| formula | system | method | remark | net s spin on the atom (in its PAW sphere) [electrons] | net p spin on the atom (in its PAW sphere) [electrons] | net d spin on the atom (in its PAW sphere) [electrons] |
|---|---|---|---|---|---|---|
| amorphous InGaZnO4 | In atom (neighbours O at 2.09, 2.09, 2.11, 2.15 and 2.29 Å; nearest metal Zn at 3.10 Å; 4.93 Å from the defect) at an O vacancy holding one H (charge 0; as H on metal; the missing O was bonded to 3 In; nearest metals In at 2.0 Å, In at 2.2 Å, In at 2.3 Å, Zn at 3.1 Å and In at 3.1 Å) | HSE06 on r2SCAN geometries | a learned potential made the glass; the structure isn't a minimum in HSE06; it may ionize in a larger cell; this form is never the stable one in HSE06 | 0.003 | 0.000 | 0.000 |